Calculated properties

Within r²SCAN ΔSCF on r²SCAN+rVV10 geometries, an N atom (in C6H18N3Zr; bonded to 2 C and Zr) of the adsorbed product of the step Zr(NMe2)4 → Zr(NMe2)3* + NMe2* on clean (100)-oriented TiN surface (coverage 0.86 per nm²) (remark: not checked against measurements; the program warned about the relaxation's electronic state; the product may have lower forms) is found to have an initial-state part of the N 1s shift (relative to N bonded to 2 C and Zr in gaseous Zr(NMe2)4, after adding the adsorbate-free surface's work function) of 0.61 eV.